Task: estimate the r²SCAN result for an O atom (bonded to 1 In, 1 Ga and 1 Zn at 1.86 to 2.07 Å) in amorphous In-Ga-Zn oxide (In:Ga:Zn = 2:1:2) (defect-free, quenched sample 6) (remark: such values missed their lab check; a learned potential made the glass).
Answer: quadrupole coupling C_Q of ¹⁷O 5.75 MHz and field-gradient asymmetry η 0.49

Q: What does r²SCAN+rVV10 give for rock-salt ZnO co-doped with 16.7 at.% Na and 16.7 at.% In (cation basis) (stress-free, one quasi-random Zn32Na8In8O48 cell) (remark: not checked against measurements)?
A: The lattice constant a is 4.361 Å.

Task: estimate the r²SCAN+rVV10 result for the removal of one surface atom as PdO(g) on O-covered Pd(111) at a coverage of 3.8 O atoms/nm², starting from the clean surface (0.79 nm² cell) (remark: not checked against measurements; an upper bound; its electronic state is in doubt; r2SCAN+rVV10's magnetism here may be an artefact).
Answer: removal energy (at the easiest site found, with any ligands taken from the surface) 6.25 eV

Task: estimate the r²SCAN ΔSCF on r²SCAN+rVV10 geometries result for a C atom (in C5HF6O2; bonded to 3 F and C; one of 2 alike) of reacted hexafluoroacetylacetone (enol) (split into C5HF6O2 (on Y) and H (on O)) on hydroxylated bixbyite Y2O3(111), with 3.1 bridging OH per nm² (coverage 0.52 per nm²) (remark: not checked against measurements; other products may be lower; less sure, as electrons probably drifted into a level that the hole pulls down).
Answer: core-level C 1s binding-energy shift (relative to C bonded to 3 F and C in gaseous Hhfac, a mean over 2 such atoms) -2.03 eV and final-state (screening) part of the C 1s shift (relative to C bonded to 3 F and C in gaseous Hhfac, a mean over 2 such atoms) -1.07 eV

Task: estimate the HSE06 on r²SCAN geometries result for bismuth on the arsenic sublattice at the As core of an undissociated 60° perfect dislocation in cubic GaAs (F-43m, cubic) (Burgers vector 1/2⟨110⟩, line along ⟨110⟩, glide plane (111), core structure: glide set, with a 5/7 ring and a single period, one defect per 16.0 Å of line) (remark: the same calculation in r2SCAN missed its lab check in Si).
Answer: binding energy to the dislocation (positive if they attract, charge 0) 0.54 eV

Task: estimate the ωB97M-V/SMD//B3LYP-D4 result for the cleavage of the V–O bond by HF in water for the VO(OH)2-OVO(OH)2 cluster model of V2O5 (3 further explicit waters, etchant at 1 mol/L, a path on which the metal first binds the new group) (remark: this method missed its lab check; includes the metal's uptake of water; the metal may hold too few waters; forms with a further bridge, which can be much lower, were left out).
Answer: electronic energy of the product complex relative to the separated reactants -50.9 kJ/mol

Q: What does binary-encounter-Bethe (BEB) theory on G0W0 levels//ωB97X-D3(BJ) give for gaseous CCl3Br (name: bromotrichloromethane) (remark: not checked against measurements)?
A: The total electron-impact ionization cross section at 12 eV is 0.263 Å², the total electron-impact ionization cross section at 15 eV is 2.35 Å², the total electron-impact ionization cross section at 20 eV is 6.13 Å², the total electron-impact ionization cross section at 30 eV is 11.3 Å², the total electron-impact ionization cross section at 50 eV is 15.3 Å² and the total electron-impact ionization cross section at 70 eV is 15.9 Å².

Q: What does rev-vdW-DF2 give for an ordered monolayer of the thiol C18H38S (R-SH → RS* + ½ H2, R = octadecyl) on clean tantalum (110) surface (5.21 molecules per nm², 2 per cell)?
A: The number of gauche bonds in the tails is 0 per cell, the mean number of bonds to the surface is 3.5 per molecule and the mean bond length from the molecule's S to the surface's Ta is 2.52 Å.

Task: estimate the r²SCAN+rVV10 result for the TiN/o-Hf0.5Zr0.5O2/TiN stack in short circuit ((001)-oriented Pca2_1 film, Ti-terminated (111) electrodes) (8 cation planes thick, ordered alloy, rock-salt TiN strained to fit the film, abrupt single-domain model, polarization counted from cubic fluorite, with 1/2 H added for each outermost cation at its top interface, polarized away from the top interface, planes counted from the interface that the polarization points away from) (remark: not checked against measurements; the film became distorted at an interface).
Answer: mean cation Bader charge in cation plane 1 2.33 e, mean cation Bader charge in cation plane 2 2.66 e, mean cation Bader charge in cation plane 3 2.67 e, mean cation Bader charge in cation plane 4 2.67 e, mean cation Bader charge in cation plane 5 2.67 e and mean cation Bader charge in cation plane 6 2.64 e

Q: What does HSE06 give for a Rh_Al center in MgAl2O4 spinel (remark: this charge state isn't settled)?
A: The distance from the Rh atom to its nearest neighbour, O (charge -1) is 2.07 Å, the displacement of the Rh atom from the lattice site (charge -1) is 0.00 Å, the distance from the Rh atom to its nearest neighbour, O (charge -2) is 2.09 Å and the displacement of the Rh atom from the lattice site (charge -2) is 0.01 Å.

Q: What does ωB97M-V/SMD//B3LYP-D4 give for the reaction in which HF2⁻, accompanied by NH4⁺, splits the Si–N bond of the silicon nitride model fragment Si(NH2)2F-NHSiH3 in an aqueous medium (3 further explicit waters, etchant at 1 mol/L, its parts already together, associative path) (remark: this method missed its lab check)?
A: The electronic energy of the third intermediate relative to the separated reactants (adduct) is -124.8 kJ/mol, the electronic energy of the fourth transition state relative to the separated reactants (H transfer) is -121.0 kJ/mol, the electronic energy of the fourth intermediate relative to the separated reactants (adduct) is -153.2 kJ/mol, the electronic energy of the fifth transition state relative to the separated reactants (H transfer) is -107.1 kJ/mol, the electronic energy of the fifth intermediate relative to the separated reactants (adduct) is -143.9 kJ/mol and the electronic energy of the sixth transition state relative to the separated reactants (Si-N breaks) is -103.3 kJ/mol.

Q: What does r²SCAN+rVV10 give for a single W adatom at a close-packed step of Pt(100) (remark: this method missed its lab check on metal adatoms; the adatom is metastable, as it's lower once it enters or rearranges the surface; the program warned about an electronic state)?
A: The adsorption energy at the step's foot, from the free atom (negative if bound) is -8.055 eV.

Task: estimate the GGA-PBEsol result for monoclinic (P21/c) ZrO2 with La on 12.5% of the cation sites and W on 6.25% of the cation sites (stress-free, one quasi-random Zr26La4W2O64 cell) (remark: not checked against measurements; the monoclinic phase is strongly distorted).
Answer: mean optical permittivity 5.32

Q: What does r²SCAN give for cleavage on the (101) plane of TiO2 (I41/amd) (anatase structure) (remark: this method missed its lab check; may depend on the slab's thickness; leaves out plastic flow and lattice trapping)?
A: The Griffith mode-I fracture toughness (lowest over the crack front's directions) is 0.52 MPa m^0.5 and the Griffith mode-I fracture toughness (highest over the crack front's directions) is 0.56 MPa m^0.5.

Task: estimate the r²SCAN ΔSCF on r²SCAN+rVV10 geometries result for a surface Ru atom (bonded to 9 Ru, and to 2 C and Co of the adsorbate; 1.0 Å below the adsorbate-free surface's top heavy atom) beside reacted dicobalt hexacarbonyl tert-butylacetylene (split into C12H9Co2O6 (on O and Ru) and H (on Ru)) on Ru(0001), with a quarter layer of O in hcp hollows (2×2) (coverage 0.57 per nm²) (remark: its lab check passed, but had no case like this; other products may be lower).
Answer: core-level Ru 3d5/2 binding energy (from the Fermi level, calibrated to one measured line) 279.98 eV, core-level Ru 3d5/2 binding-energy shift (relative to the substrate's own line) -0.01 eV, initial-state part of the Ru 3d5/2 shift (relative to the substrate's own line) 0.00 eV and final-state (screening) part of the Ru 3d5/2 shift (relative to the substrate's own line) -0.01 eV

Q: What does r²SCAN+rVV10//rev-vdW-DF2 give for CH3C(O)2CHC(C)O* → CH3C(O)O* + CHC(C)O* on Ir(100) (remark: not checked against measurements)?
A: The reaction energy (each species adsorbed separately) is -0.75 eV.

Q: What does r²SCAN ΔSCF on r²SCAN+rVV10 geometries give for a C atom (in C5H5; bonded to H and 2 C; C-C 1.41 to 1.45 Å; one of 2 alike) of the adsorbed product of the step MgCp2 → Mg(C5H5)* + C5H5* on bare Ge(100), with buckled dimers (p(2×2)) (coverage 0.78 per nm²) (remark: not checked against measurements; the product may have lower forms)?
A: The core-level C 1s binding-energy shift (relative to C bonded to H, 2 C and Mg in gaseous MgCp2) is -0.61 eV, the initial-state part of the C 1s shift (relative to C bonded to H, 2 C and Mg in gaseous MgCp2) is 1.53 eV and the final-state (screening) part of the C 1s shift (relative to C bonded to H, 2 C and Mg in gaseous MgCp2) is -2.14 eV.

Task: estimate the HSE06 result for Mg_Hf-V_O in ordered Hf0.5Zr0.5O2 (Pc, monoclinic) (on the O site with 2 Hf + 2 Zr neighbours at a mean 2.19 Å, net spin 1 μB at charge -1 and 0 μB at charge -2, in a metastable form at charge -1).
Answer: transition level above valence band (-1/-2) 4.34 eV and transition level below conduction band (-1/-2) 1.28 eV

Task: estimate the r²SCAN result for an In atom (bonded to 5 O at 2.05 to 2.17 Å) in amorphous In-Ga-Zn-O (In:Ga:Zn = 1:3:6) (defect-free, quenched sample 8) (remark: such values missed their lab check, which had only other elements; a learned potential made the glass).
Answer: quadrupole coupling C_Q of ¹¹⁵In -149 MHz and field-gradient asymmetry η 0.84

Task: estimate the r²SCAN+rVV10 result for Ni_5 on clean TaC(100) (lowest flat-lying form).
Answer: shortest Ni-Ni distance within the cluster 2.44 Å, shortest distance to a surface C atom 1.80 Å, net Bader charge on the cluster -0.52 e, net Hirshfeld spin moment on the cluster 0.0 μB and adhesion energy against the free cluster frozen in this shape (positive if bound) 12.90 eV

Task: estimate the rev-vdW-DF2 result for CH3CH2OH adsorbed on Rh(111) precovered with 1.3 hfac per nm² (1.57 nm² cell, hfac: hexafluoroacetylacetonate).
Answer: shortest bond from adsorbate O to surface Rh 2.15 Å, longest C-H bond length within the adsorbate 1.11 Å, C-C bond length within the adsorbate 1.51 Å, C-O bond length within the adsorbate 1.46 Å and O-H bond length within the adsorbate 1.00 Å

Task: estimate the r²SCAN on HSE06 geometries result for Mg_Ga-N_O in monoclinic Ga2O3 (charge +3, spin 1/2, on the O site with 3 Ga at a mean 1.91 Å and the Ga site with 6 O at a mean 2.00 Å, about C1 symmetry, nucleus: Ga with 6 O at 1.89 to 2.25 Å, 3.01 Å from the atom with the most spin) (remark: the isotropic part lacks core polarization; in a test radical the isotropic part was over 25% off the all-electron value).
Answer: isotropic ⁶⁹Ga hyperfine coupling a 9.06 MHz and axial ⁶⁹Ga hyperfine coupling b (A∥ = a + 2b) 1.00 MHz

Task: estimate the binary-encounter-Bethe (BEB) theory on G0W0 levels//ωB97X-D3(BJ) result for gaseous Mo(EtCp)2H2 (name: bis(ethylcyclopentadienyl)dihydridomolybdenum) (remark: not checked against measurements).
Answer: total electron-impact ionization cross section at 8 eV 0.662 Å², total electron-impact ionization cross section at 10 eV 2.08 Å², total electron-impact ionization cross section at 12 eV 4.55 Å², total electron-impact ionization cross section at 15 eV 9.92 Å², total electron-impact ionization cross section at 20 eV 19.6 Å² and total electron-impact ionization cross section at 30 eV 33.1 Å²

Q: What does PBE0-D3(BJ)//ωB97X-D3(BJ) give for the gas-phase dissociation ScH(OiPr)2 → ScH(OiPr) + OiPr (remark: not checked against measurements)?
A: The bond dissociation energy at 0 K is 4.93 eV.

Q: What does r²SCAN+rVV10 give for a Cl atom (in Cl5Si2; bonded to Si; Cl-Si 2.09 Å; one of 2 alike) of reacted Si2Cl6 (split into Cl5Si2 (on Cu) and Cl (on Cu)) on bare Cu(100) (coverage 0.99 per nm²) (remark: other products may be lower)?
A: The height above the adsorbate-free surface's top heavy atom is 3.3 Å.

Q: What does DD-PBE0 give for O interstitial in low-density amorphous InGaZnO4 (5.24 g/cm³) (at a site where it rests at charge 0 as a peroxide ion, with O bonded to Ga at 1.93 Å, Zn at 2.25 Å, In at 2.48 Å, and O bonded to Zn at 2.11 Å, In at 2.15 Å, Zn at 2.38 Å, Fermi level at the conduction band minimum, against ½O2) (remark: a learned potential made the glass; not checked against measurements, and a related check on crystals missed; one site in one model; includes a lasting rearrangement of the glass)?
A: The formation energy (charge -2) is -2.90 eV.

Q: What does a collision-limit estimate on ωB97M-V//PBE0-D3(BJ) give for the gas-phase reaction Cu(C5Me5) → Cu + C5Me5 (remark: not checked against measurements; unsure, as CCSD(T) disagrees)?
A: The log10 of an upper bound on the high-pressure rate constant in s⁻¹ (200 °C) is -3.9, the log10 of an upper bound on the high-pressure rate constant in s⁻¹ (300 °C) is -0.4 and the log10 of an upper bound on the high-pressure rate constant in s⁻¹ (400 °C) is 2.1.

Task: estimate the HSE06 (partly with r²SCAN force constants) + T-matrix and Boltzmann transport result for Ca on C's site in 4H-SiC (P63mc) (4H polytype, hexagonal (h) C site, charge +3, 1 unpaired electron, Ca relaxed off the site, no free-carrier scattering, averaged over directions) (remark: the same calculation in r2SCAN missed its lab check on dopants that give free carriers; the defect's scattering is probably a little low; leaves out scattering by the defect's spin or reorientation; may not be converged in the phonon mesh; rough, as its electronic state depends on the k-points).
Answer: lattice thermal conductivity at 300 K (1e17 defects/cm³) 468 W/(m K), lattice thermal conductivity at 300 K (1e18 defects/cm³) 440 W/(m K), lattice thermal conductivity at 300 K (1e19 defects/cm³) 314 W/(m K) and lattice thermal conductivity at 300 K (1e20 defects/cm³) 123 W/(m K)

Q: What does HSE06 + one-dimensional multiphonon theory give for Ge_Ga-N_i in GaN (net spin 2 μB at charge +2 and 1 μB at charge +1) (remark: the pair isn't bound at some charges; the carrier changes its orbital on the way; from an extrapolated curve; other routes probably dominate; such values missed their lab check badly, and real capture can be far faster)?
A: The direct multiphonon capture cross-section at 300 K (electron capture at charge +2) is 1.1e-18 cm², the direct multiphonon capture cross-section at 150 K (electron capture at charge +2) is 3.8e-19 cm², the direct multiphonon capture cross-section at 450 K (electron capture at charge +2) is 3.7e-18 cm², the direct multiphonon capture coefficient at 300 K (electron capture at charge +2) is 2.8e-11 cm³/s and the activation energy of the capture cross-section near 300 K (electron capture at charge +2) is 0.07 eV.

Task: estimate the HSE06 result for a vacancy of O next to a vacancy of O in α-quartz SiO2 (P3221) (net spin 1 μB at charge +1 and 0 μB at charge 0, in a metastable form at charge +1) (remark: one charge is never the lowest (negative U); such values missed their lab check).
Answer: emission width at 0 K (electron capture at charge +1) 0.85 eV

Task: estimate the r²SCAN+rVV10 on rev-vdW-DF2 geometries result for an ordered monolayer of the alcohol C18H38O (R-OH → RO* + H*, R = octadecyl, H* on a surface anion) on bare tetragonal SrTiO3(001), TiO2-ended (3.3 molecules per nm², 1 per cell) (remark: this kind of calculation missed its lab check; such changes were mostly too negative).
Answer: change in work function on coating (the step in the vacuum level, with no band bending) -0.56 eV

Q: What does PBEsol on r²SCAN+rVV10 geometries give for a ferroelectric Pca2_1 HfO2(111) film sandwiched between Ru(0001) electrodes under short-circuit conditions (6 cation planes thick, hcp Ru strained to fit the film, abrupt single-domain model, polarization counted from cubic fluorite, with 1/2 O removed and 1/2 N added for each outermost cation at its top interface, polarized toward the top interface) (remark: not checked against measurements)?
A: The out-of-plane electric field in the film (negative if it opposes the polarization) is -0.7 MV/cm.